crystal	functional	shortest distance to an Al atom at the transition state of the lowest-barrier hop [angstrom]	saddle-point height over the outermost atom of the clean surface, lowest-energy hopping path [angstrom]	Bader charge at the transition state of the lowest-barrier hop [e]	magnitude of the adatom's Hirshfeld magnetic moment (spin only) at the easiest hop's transition state [μ_B]
adsorbed Ni monomer on Al(111) stretched biaxially by 1.5%	r²SCAN+rVV10	2.25	1.46	-1.62	0.00